crystal; symmetry; theory; result
Ta2IrCo5; Amm2; PBEsol; phonon-limited resistivity at 300 K 13.8 μΩ cm
LuAlCO; R-3m; PBEsol; "lowest optical phonon at the zone centre (negative if imaginary) 75.95 cm⁻¹; mean electronic relative permittivity 8.575; long-wavelength refractive index (mean over directions) 2.928"